DFT results

Crystal & System & Method & Remark & Result \\
\hline
the reaction Hf(NH3)* → Hf* + NH3* on Hf/N-terminated HfN(100) & - & rev-vdW-DF2 & this method missed its lab check; the program warned about an electronic state & activation barrier from the adsorbed reactant 0.54 eV \\
scission of surface-bound Al(C$_2$H$_5$)$_2$F into surface-bound Al(C$_2$H$_5$)F and C$_2$H$_5$ on the Al/Rh termination of RhAl(110) & - & RPBE//rev-vdW-DF2 & - & activation barrier from the adsorbed reactant 0.13 eV; energy of the transition state relative to the gas-phase reactant -0.52 eV \\
cyclo[CCHCHCHCH]* + * → cyclo[CCCHCHCH]* + H* on IrAl(110) (Al/Ir-terminated) & - & optB88-vdW//rev-vdW-DF2 & the same calculation in rev-vdW-DF2 missed its lab check & activation barrier from the adsorbed reactant 0.50 eV \\
reaction Ru(Me-amd)2(CO)2* → Ru(CH3NC(CH3)NCH2)(Me-amd)(CO)2* + H* on Ru(0001) & Me-amd: N,N'-dimethylacetamidinate & rev-vdW-DF2 & this method missed its lab check & activation barrier from the adsorbed reactant 0.65 eV; energy of the transition state relative to the gas-phase reactant -2.99 eV \\
cleavage of a bond to H in SiH$_2$OCH(CH$_2$N(CH$_3$)$_2$)(CH$_3$)* forming SiHOCH(CH$_2$N(CH$_3$)$_2$)(CH$_3$)* and H* on NiSi(111) terminated by a mixed Ni/Si layer & - & r2SCAN+rVV10//rev-vdW-DF2 & the same calculation in rev-vdW-DF2 missed its lab check; the barrier may be too low, as DFT didn't follow the whole path & activation barrier from the adsorbed reactant 0.22 eV \\
reaction Hf(CH3)2(Cp)* → Hf(CH3)(Cp)* + CH3* on Si-terminated HfSi(210) (axes b < c < a) & - & rev-vdW-DF2 & this method missed its lab check & activation barrier from the adsorbed reactant 0.78 eV \\
the reaction Ru(CH3NC(CH3)NCH2)(Me-amd)* → Ru(Me-amd)* + CH3NC(CH3)NCH2* on Al-terminated RuAl(100) & Me-amd: N,N'-dimethylacetamidinate & r2SCAN+rVV10//rev-vdW-DF2 & the same calculation in rev-vdW-DF2 missed its lab check; the barrier may be far too high, as the path may not begin at the reactant's lowest pose & activation barrier from the adsorbed reactant 1.57 eV \\
splitting of Rh(CH$_2$CHCH$_2$)(CH$_2$CHCH)* into co-products Rh(CH$_2$CHCH$_2$)* and CH$_2$CHCH* on the (111) face of rhodium & - & rev-vdW-DF2 & this method missed its lab check; the saddle has no imaginary mode on a rigid slab & activation barrier from the adsorbed reactant 0.40 eV \\
reaction NbH2(Cp)* → NbH2* + (Cp)* on Si-terminated NbSi2(10-12) & - & rev-vdW-DF2 & this method missed its lab check; the surface itself rearranges; the path may rise further; only an estimate, as no saddle converged; further bonds break past the saddle & activation barrier from the adsorbed reactant 3.21 eV \\
SiCl$_3$F* → SiCl$_2$F* + Cl* on the Si-terminated (10$\bar{1}$1) surface of hexagonal MoSi$_2$ & - & rev-vdW-DF2 & this method missed its lab check & activation barrier from the adsorbed reactant 0.81 eV; energy of the transition state relative to the gas-phase reactant 0.40 eV \\
H-transfer step from adsorbed NH$_2$NH to the Cu(111) surface, NH$_2$NH* → NH$_2$N* + H* & - & rev-vdW-DF2 & this method missed its lab check & activation barrier from the adsorbed reactant 1.49 eV \\
reaction AlCpCl2* → AlCpCl* + Cl* on Al-terminated θ-CuAl2(001) & - & r2SCAN+rVV10//rev-vdW-DF2 & the same calculation in rev-vdW-DF2 missed its lab check; the saddle has no imaginary mode on a rigid slab & activation barrier from the adsorbed reactant 0.28 eV; energy of the transition state relative to the gas-phase reactant -1.32 eV \\